DFT results

We ran hybrid DFT (HSE06) on FePt5Zn4 (P4/mmm) and found that its volume per atom is 14.3 Å3/atom.
When intermetallic Ni7Al (I4/mmm) is calculated with vdW-DF (remark: doubtful: it includes the strain energy of another functional's geometry), the formation energy is -0.16 eV per atom.